Task: estimate the SevenNet-l3i5 (machine-learned potential) result for 15R-SiC [R3m] (-1.6% uniaxial strain along [11-20]) (remark: without LO-TO splitting).
Answer: highest optical phonon frequency at Γ 902 cm⁻¹
As measured, unstrained SiC (15R, R3m) has a highest zone-centre phonon of 965 cm⁻¹ (Raman).

Task: estimate the PBEsol result for Pb4GeSn3 [Cm] (remark: without LO-TO splitting).
Answer: highest optical phonon frequency at Γ 184 cm⁻¹

Q: What does PBEsol give for LaYMo2N6 [Amm2] (-2.25% biaxial strain in the (010) plane, other dimensions held) (remark: without LO-TO splitting)?
A: The highest optical phonon frequency at Γ is 944 cm⁻¹.

Task: estimate the r2SCAN result for Au₂Br₃IRb₆ [C2] (on the lattice of Cs6Au2IBr3) (remark: without LO-TO splitting).
Answer: highest optical phonon frequency at Γ 75 cm⁻¹

Task: estimate the PBEsol result for AsBiLu₂O₈ [C2] (remark: without LO-TO splitting).
Answer: highest optical phonon frequency at Γ 750 cm⁻¹

Q: What does MACE-MPA-0 (machine-learned potential) give for Ni4AgSb [C2/m] (remark: without LO-TO splitting)?
A: The highest optical phonon frequency at Γ is 222 cm⁻¹.

Q: What does r2SCAN give for C₂Lu₃ [P3̄m1] (remark: without LO-TO splitting)?
A: The highest optical phonon frequency at Γ is 560 cm⁻¹.

Task: estimate the r²SCAN+rVV10 result for ZrWSe2Te2 [P3m1] (remark: without LO-TO splitting).
Answer: highest optical phonon frequency at Γ 270 cm⁻¹